Simulation summary

We ran N12 on C₂O₆RbTl (R3̄) and found that its calculated E_LUMO − E_HOMO is 2.025 eV. When Mo substituting for Hg in Cu2HgSnS4 (I-42m) (1 in 4) is calculated with r2SCAN+rVV10 (remark: doubtful: the moment doesn't fit the electron count, so bands are partly filled on this k-mesh), the calculated E_LUMO − E_HOMO is 0.000 eV.